## amorphous Si3N4 with 4.3 NH2 and 4.3 NH per nm², C atom (in a molecule with no bond to the surface; bonded to N and 2 C) of intact adsorbed aniline, coverage 0.86 per nm²
r2SCAN on r2SCAN+rVV10 geometries results
remark: one small patch, and a learned potential made the glass; the surface is metastable, as it has a lower form
Bader atomic charge q(C) in the electronic ground state: 0.47 e
QTAIM charge of C in the presence of the core hole, including the hole's charge: -0.82 e
adsorbate's uptake of Bader electrons in response to core ionisation (overstates the charge transfer): 0.10

## (101) face of alpha-cristobalite SiO2 carrying 4.9 hydroxyls per square nanometre as single silanols, C atom (in C5H7CuO2; bonded to H and 2 C) of the adsorbed product of the step O-H* + Cu(acac)2 → O-Cu(acac)* + Hacac, coverage 0.61 per nm²
r2SCAN on r2SCAN+rVV10 geometries results
remark: the product may have lower forms
Bader atomic charge q(C) in the electronic ground state: 0.06 e
QTAIM charge of C in the presence of the core hole, including the hole's charge: -1.28 e
adsorbate's uptake of Bader electrons in response to core ionisation (overstates the charge transfer): 0.18

## Pd(111) (clean surface), C atom (in C5O5W; bonded to O and W, and to Pd of the surface; one of 3 alike) of reacted W(CO)6 (split into C5O5W (on Pd) and CO (on Pd)), coverage 0.95 per nm²
r2SCAN on r2SCAN+rVV10 geometries results
remark: other products may be lower
Bader atomic charge q(C) in the electronic ground state: 0.78 e
QTAIM charge of C in the presence of the core hole, including the hole's charge: 0.15 e
adsorbate's uptake of Bader electrons in response to core ionisation (overstates the charge transfer): 0.98
range of initial-state C 1s core-level shifts among like atoms (max − min): 0.22 eV

## hydroxylated monoclinic HfO2(-111), with 2.3 terminal OH and 2.3 bridging OH per nm², C atom (in C3H8AlO2; bonded to H, O and 2 C) of the adsorbed product of the step O-AlMe(OiPr)* + H2O → O-Al(OH)(OiPr)* + CH4 (earlier: AlMe2(OiPr) monomer binds at O-H and loses Me as CH4), coverage 0.76 per nm²
r2SCAN on r2SCAN+rVV10 geometries results
remark: the product may have lower forms
Bader atomic charge q(C) in the electronic ground state: 0.53 e
QTAIM charge of C in the presence of the core hole, including the hole's charge: -0.56 e
adsorbate's uptake of Bader electrons in response to core ionisation (overstates the charge transfer): 0.14

## Ru(0001), with a full layer of H in fcc hollows, C atom (in a molecule with no bond to the surface; bonded to 3 H and C; one of 3 alike) of intact adsorbed AlEt3, coverage 0.99 per nm²
r2SCAN on r2SCAN+rVV10 geometries results
Bader atomic charge q(C) in the electronic ground state: -0.01 e
QTAIM charge of C in the presence of the core hole, including the hole's charge: -1.08 e
adsorbate's uptake of Bader electrons in response to core ionisation (overstates the charge transfer): 0.22

## bare GaN (10-10) substrate, C atom (in C2H5; bonded to 3 H and C; 2.7 Å above the adsorbate-free surface's top heavy atom) of reacted AlEt3 (split into C2H5Al (on Ga and N) and 2 × C2H5 (on Ga)), coverage 1.01 per nm²
r2SCAN on r2SCAN+rVV10 geometries results
remark: other products may be lower
Bader atomic charge q(C) in the electronic ground state: 0.01 e
QTAIM charge of C in the presence of the core hole, including the hole's charge: -1.12 e
adsorbate's uptake of Bader electrons in response to core ionisation (overstates the charge transfer): 0.22

## bare Cu2O (111) substrate, C atom (in C4H10Ga; bonded to 2 H, C and Ga; one of 2 alike) of reacted GaEt3 (split into C4H10Ga (on O) and C2H5CuO (with CuO from the slab, with no bond to the surface)), coverage 0.81 per nm²
r2SCAN on r2SCAN+rVV10 geometries results
remark: another termination may be more stable; the surface is metastable, as it has a lower form; includes a rearrangement of the slab; other products may be lower
Bader atomic charge q(C) in the electronic ground state: -0.36 e
QTAIM charge of C in the presence of the core hole, including the hole's charge: -1.18 e
adsorbate's uptake of Bader electrons in response to core ionisation (overstates the charge transfer): 0.15

## Co(0001) (clean surface), C atom (in C6H18N3Ti; bonded to 3 H and N; one of 6 alike) of the adsorbed product of the step Ti(NMe2)4 → Ti(NMe2)3* + NMe2*, coverage 1.19 per nm²
r2SCAN on r2SCAN+rVV10 geometries results
remark: the product may have lower forms
Bader atomic charge q(C) in the electronic ground state: 0.38 e
range of initial-state C 1s core-level shifts among like atoms (max − min): 0.40 eV

## hydroxylated monoclinic ZrO2(-111), with 4.5 bridging OH per nm², C atom (in C5H5Zr; bonded to H, 2 C and Zr; one of 5 alike) of the adsorbed product of the step O-H* + (O)2Zr(C5H5)(NMe2)* → (O)3Zr(C5H5)* + HNMe2 (earlier: ZrCp(NMe2)3 binds at O-H and loses NMe2 as HNMe2, then the grafted group loses NMe2 as HNMe2 to another O-H), coverage 0.75 per nm²
r2SCAN on r2SCAN+rVV10 geometries results
remark: the product may have lower forms
Bader atomic charge q(C) in the electronic ground state: -0.21 e
QTAIM charge of C in the presence of the core hole, including the hole's charge: -1.27 e
adsorbate's uptake of Bader electrons in response to core ionisation (overstates the charge transfer): 0.22

## Mo3Si (Pm-3n), interstitial C, most stable site, C next to 1 Si and 1 Mo
r²SCAN results
partial charge on carbon from Bader analysis: -1.88 e
C Bader volume: 10.3 Å^3

## wurtzite (B4) ZnO with a bare (10-10) surface, C atom (in CH3Al; bonded to 3 H and Al) of the adsorbed product of the step AlMe2* → AlMe* + Me* (earlier: AlMe3 monomer dissociates at its bond to Me), coverage 0.75 per nm²
r2SCAN on r2SCAN+rVV10 geometries results
remark: the product may have lower forms
Bader atomic charge q(C) in the electronic ground state: -0.69 e
QTAIM charge of C in the presence of the core hole, including the hole's charge: -1.34 e
adsorbate's uptake of Bader electrons in response to core ionisation (overstates the charge transfer): 0.17

## orthorhombic NiSi (nickel monosilicide) (Pnma, no. 62), interstitial carbon diffusion, at the highest saddle for diffusion in three dimensions, C next to 3 Si and 3 Ni
r²SCAN results
partial charge on carbon from Bader analysis: -2.09 e
C Bader volume: 11.2 Å^3

## Mo(110) (clean surface), C atom (bonded to 3 H and Zn) of intact adsorbed ZnMe2, coverage 0.89 per nm²
r2SCAN on r2SCAN+rVV10 geometries results
remark: at best metastable, as a reacted form is lower
Bader atomic charge q(C) in the electronic ground state: -0.39 e
QTAIM charge of C in the presence of the core hole, including the hole's charge: -1.21 e
adsorbate's uptake of Bader electrons in response to core ionisation (overstates the charge transfer): 0.56

## Ir(111) (clean surface), C atom (bonded to H and 2 C; one of 2 alike) of intact adsorbed (1,5-cyclooctadiene)(ethylcyclopentadienyl)iridium, coverage 0.63 per nm²
r2SCAN on r2SCAN+rVV10 geometries results
remark: partly dissociated, with a bond stretched by over 18%; a charge-transfer final state, so the main line may lie higher
QTAIM charge of C in the presence of the core hole, including the hole's charge: -1.26 e
adsorbate's uptake of Bader electrons in response to core ionisation (overstates the charge transfer): 0.83

## bare GaAs (110) substrate, C atom (bonded to 3 H and N; one of 8 alike) of intact adsorbed Zr(NMe2)4, coverage 0.74 per nm²
r2SCAN on r2SCAN+rVV10 geometries results
Bader atomic charge q(C) in the electronic ground state: 0.41 e
QTAIM charge of C in the presence of the core hole, including the hole's charge: -0.75 e
adsorbate's uptake of Bader electrons in response to core ionisation (overstates the charge transfer): 0.22
range of initial-state C 1s core-level shifts among like atoms (max − min): 0.39 eV

## a-Al2O3 with OH coverage of 7.2 nm⁻², C atom (in a molecule with no bond to the surface; bonded to 3 H and Hf; one of 2 alike) of intact adsorbed HfCp2Me2, coverage 0.90 per nm²
r2SCAN on r2SCAN+rVV10 geometries results
remark: one small patch, and a learned potential made the glass; the surface is metastable, as it has a lower form
Bader atomic charge q(C) in the electronic ground state: -0.47 e
QTAIM charge of C in the presence of the core hole, including the hole's charge: -1.21 e
adsorbate's uptake of Bader electrons in response to core ionisation (overstates the charge transfer): 0.05
range of initial-state C 1s core-level shifts among like atoms (max − min): 0.32 eV

## bare AlN (10-10) substrate, C atom (in C6H14N; bonded to 3 H and C; C-C 1.53 Å; one of 2 alike) of the adsorbed product of the step SiH3(NiPr2) → SiH3* + NiPr2*, coverage 1.08 per nm²
r2SCAN on r2SCAN+rVV10 geometries results
remark: the product may have lower forms
Bader atomic charge q(C) in the electronic ground state: -0.17 e
QTAIM charge of C in the presence of the core hole, including the hole's charge: -1.21 e
adsorbate's uptake of Bader electrons in response to core ionisation (overstates the charge transfer): 0.17
range of initial-state C 1s core-level shifts among like atoms (max − min): 0.08 eV